DFT results

As measured, undoped HgSe (F-43m) has a band gap of 0.0 eV (zero-gap material). With HISS+SOC, we obtain for a Pb_Hg center in tiemannite (HgSe) (substitution level 1/16) a calculated largest eigenvalue gap in the neighborhood of the Fermi level of 0.593 eV and a calculated energy of the lowest unoccupied state relative to the highest occupied state of 0.593 eV.
Calculations on the (010) facet of CrIr5 [Cmmm, No. 65] (slab thickness = 22.7 Å) with hybrid DFT (HSE06) yield a DOS near EF (about ±0.2 eV) of 0.591 states/eV per atom, a spin polarization ratio near the Fermi energy of 24.85 % and a maximum spin magnetic moment on a single atom of 2.813 μ_B.
Calculations on the (100) facet of Ru2Ir3Co2 [C2/m, No. 12] (slab thickness = 4.3 Å) with r2SCAN+rVV10 yield a magnetization M of 0.85 Bohr magnetons per atom.
With HSE06+D3(BJ), we obtain for a neutral Ge-on-Sn antisite (site 2 of 2) in Sn2GeS3Se3 [P3m1] (36-atom cell, from the pure elements) (remark: doubtful: it includes the strain energy of another functional's geometry) a formation energy E_f of 0.91 eV.